Computed values

* monoclinic LiMnP2S6 (C2/c): r2SCAN+rVV10 net moment 0.00 μB/atom
* CePd5Ge3 (Pnma): r2SCAN net moment 0.12 μB/atom
* hexagonal W2Fe3Co (P63/mmc): r2SCAN net moment 1.56 μB/atom
* Ca2ScPuO6 (P21/c): r2SCAN net moment 0.30 μB/atom
* triclinic RbCu2SnCl8 (P-1): r2SCAN+rVV10 net moment 0.00 μB/atom
* orthorhombic CuGeO3 (Pbam): r2SCAN net moment 0.00 μB/atom
* KLi3U2Se6 (C2/m): r2SCAN+rVV10 net moment 0.33 μB/atom
* hexagonal TiPtAl (P-62c): r2SCAN net moment 0.00 μB/atom
* SrCa3Ni (Pm-3m): r2SCAN net moment 0.07 μB/atom
* CoIn2IO8 (Cmmm): r2SCAN net moment 0.00 μB/atom
* monoclinic MnPaTiO6 (C2/c): r2SCAN+U net moment 0.44 μB/atom
* Pd12Pt5Ag (C2/m): r2SCAN net moment 0.37 μB/atom
* orthorhombic LiScUS4 (Imma): r2SCAN net moment 0.29 μB/atom
* Sr3Pd2O6 (C2/c): r2SCAN net moment 0.00 μB/atom
* Mn4CoPt15 (P4/mmm): r2SCAN net moment 1.09 μB/atom
* triclinic C14H38N8NiO12 (P-1): r2SCAN+rVV10 net moment 0.03 μB/atom